We ran r2SCAN+U on orthorhombic VLiNa4Cl8 (#65) and found that its conduction-band effective mass is 34.00 m0.
We ran r²SCAN on monoclinic AgNiLa2 (#11) and found that its imaginary part of the interband dielectric function at 0.5 eV is 69, its imaginary part of the interband dielectric function at 0.75 eV is 50, its imaginary part of the interband dielectric function at 1 eV is 34, its imaginary part of the interband dielectric function at 1.25 eV is 24, its imaginary part of the interband dielectric function at 1.5 eV is 21 and its imaginary part of the interband dielectric function at 2 eV is 17.
When tetragonal Al2Pd3Mn (#123) is calculated with r²SCAN, the formation energy from the elements is -0.78 eV per atom.
We ran r²SCAN on tetragonal Y5GeAs4 (#87) and found that its barycentre of the filled part of the As 4s band referenced to the Fermi energy is -10.08 eV, its As 4p electron count per atom (filled states) is 3.9 and its barycentre of the filled part of the As 4p band referenced to the Fermi energy is -2.00 eV.
We ran r²SCAN on ZrNi2Ir (Pmmn) and found that its Js is 0.12 T and its P(EF) is -48 %.
When orthorhombic Y3Ba3NaSi6O20 (#40) is calculated with r²SCAN, the conduction-band effective mass is 0.53 m0.
When Ca2GaGeP (P21/m) is calculated with r2SCAN+rVV10, the average volume per atom is 24.6 A^3/atom.
When rhombohedral Bi2Sn2Ba (#166) is calculated with r2SCAN+rVV10, the color coordinate L* is 82, the a* (CIELAB colour) is -3, the CIE 1976 b* coordinate is -3 and the chroma (C*ab) is 4.
We ran r²SCAN on tetragonal AlPtHf4 (#97) and found that its nearest-neighbour Pt–Al distance is 2.63 angstrom and its nearest-neighbour Hf–Pt distance is 2.86 angstrom.
When monoclinic TiTl2I4Br2 (#12) is calculated with r2SCAN+rVV10, the conduction-band effective mass along b is 1.0 m0, the effective electron mass at 15° to the c direction is 1.5 m0 and the effective mass of electrons at an angle of 15° to the normal of the (100) plane is 5.6 m0.
When orthorhombic Rh2NiCs2Se4 (#69) is calculated with r2SCAN+rVV10 shifted to the HSE06 gap, the static refractive index n(0) is 2.77, the high-frequency relative permittivity is 7.68, the real part of the complex refractive index at 589 nm is 2.70, the birefringence Δn at long wavelengths is 0.571, the refractive-index anisotropy at 589 nm is 0.248 and the photon energy at which the direct absorption coefficient reaches 1 μm⁻¹ is 1.57 eV.
We ran r2SCAN shifted to the HSE06 gap on monoclinic CsAc2IO8 (#10) and found that its static refractive index n(0) is 1.86, its high-frequency relative permittivity is 3.46, its real part of the complex refractive index at 589 nm is 1.89, its birefringence Δn at long wavelengths is 0.025, its refractive-index anisotropy at 589 nm is 0.028 and its Abbe number (νd) is 46.
When tetragonal Ag4ScLa5 (#123) is calculated with r²SCAN, the Ag 4d electron count per atom (filled states) is 9.7 and the barycentre of the filled part of the Ag 4d band referenced to the Fermi energy is -5.05 eV.
When Rb2PtTeS (Imm2) is calculated with r2SCAN+rVV10, the Bader partial charge averaged over Rb sites is 0.78 e, the Bader partial charge averaged over Pt sites is -0.24 e, the Bader partial charge averaged over Te sites is -0.46 e and the Bader partial charge averaged over S sites is -0.85 e.
When trigonal CdMgSrCl6 (#163) is calculated with r2SCAN+rVV10, the convex hull distance ΔE_hull is 24 meV atom⁻¹, the atomisation energy per atom is 3.61 eV per atom and the volumetric mass density is 3.11 g/cc.
We ran r2SCAN+U on monoclinic MnCaGe2O7 (#5) and found that its elastic constant C11 is 250 GPa, its elastic constant C12 is 75.0 GPa, its elastic constant C13 is 112 GPa, its elastic constant C22 is 159 GPa, its elastic constant C23 is 111 GPa and its elastic constant C33 is 244 GPa.
We ran r²SCAN on tetragonal In3CuSc12 (#123) and found that its number of electrons per f.u. not assigned to any atom is 0.65.
When orthorhombic ZnNaRb2Cl5 (#36) is calculated with r2SCAN+rVV10, the formation energy from the elements is -1.97 eV per atom.
When tetragonal Pd2IrHf (#123) is calculated with r²SCAN, the average Bader volume of Hf is 11.8 Å^3, the average Bader volume of Ir is 18.9 Å^3 and the average Bader volume of Pd is 15.9 Å^3.
We ran r²SCAN on rhombohedral HfMgSc2 (#166) and found that its color coordinate L* is 80, its a* (CIELAB colour) is 2, its CIE 1976 b* coordinate is -1 and its chroma (C*ab) is 2.
We ran r²SCAN on tetragonal Al2Cu4Sr (#140) and found that its average volume per atom is 16.3 A^3/atom.
We ran r2SCAN+rVV10 on monoclinic RhTeAt (#12) and found that its average Bader volume of Rh is 18.3 Å^3, its average Bader volume of Te is 31.5 Å^3 and its average Bader volume of At is 37.4 Å^3.
We ran r²SCAN on Zr6VGa2 (P-62m) and found that its spectral position of the reflectivity minimum is 450 nm and its dip reflectance is 48 %.
When orthorhombic Al2La2Ge (#63) is calculated with r²SCAN, the La-5d N(EF) per eV per La atom is 0.63, the La-4f N(EF) per eV per La atom is 0.053, the Al-3p N(EF) per eV per Al atom is 0.22, the Ge-4s N(EF) per eV per Ge atom is 0.005 and the Ge-4p N(EF) per eV per Ge atom is 0.093.
When hexagonal BaSi3 (#194) is calculated with r²SCAN, the imaginary part of the interband dielectric function at 3 eV is 15 and the imaginary part of the interband dielectric function at 5 eV is 11.
When rhombohedral SnNiO3 (#148) is calculated with r2SCAN+U, the G-modulus is 82.9 GPa, the Young's modulus is 216 GPa, the lateral contraction ratio ν is 0.30, the volumetric mass density is 6.71 g/cc, the bulk modulus B is 181 GPa and the elastic anisotropy index Aᵁ is 0.07.
We ran r2SCAN+U+rVV10 on tetragonal WCs2Br2Cl4 (#139) and found that its Néel temperature TN is 12 K, its mean-field transition temperature TMF is 16 K, its Curie–Weiss temperature is -17 K, its magnon bandwidth W is 4.3 meV, its maximum magnon velocity v_max is 3.4 km/s and its velocity of the slowest spin waves is 2.3 km/s.
When rhombohedral YLaAsSe (#160) is calculated with r2SCAN+rVV10, the average Bader volume of La is 22.9 Å^3, the average Bader volume of Y is 16.0 Å^3, the average Bader volume of As is 33.5 Å^3 and the average Bader volume of Se is 33.0 Å^3.
When Pd5RhTe12 (C2/m) is calculated with r2SCAN+rVV10, the calculated electronic band gap Eg with SOC included is 0.00 eV.
We ran r²SCAN on monoclinic RbSi3BO8 (#5) and found that its electron effective mass at 18° from the normal to the ab plane is 0.49 m0 and its conduction-band effective mass normal to that direction is 0.52 m0.
We ran r2SCAN+U on tetragonal CoSrNa2O4 (#82) and found that its magnetic moment is 0.00 μ_B/atom.
We ran r²SCAN on monoclinic MnZrHfSi2 (#12) and found that its formation energy from the elements is -0.78 eV per atom.